DFT results

Q: What does MACE-MPA-0 (machine-learned potential) give for the niobium gallium nitride Nb3GaN in Cmcm, no. 63 (under biaxial strain of +0.8% in the (001) plane)?
A: The volume is 14.6 A^3/atom.

Q: What does GGA-PBEsol give for LuFeNO in P4/mmm, no. 123 (parallel spin configuration)?
A: The volume is 11.4 A^3/atom.

Q: What does SevenNet-l3i5 (machine-learned potential) give for the Zr-W-Ni compound Zr2W3Ni in C2, no. 5 (under 8 GPa)?
A: The volume is 16.7 A^3/atom.

Q: What does PET-MAD-S 1.6 (machine-learned potential) give for SrPbSn2O6 in I-42m?
A: The volume is 13.4 A^3/atom.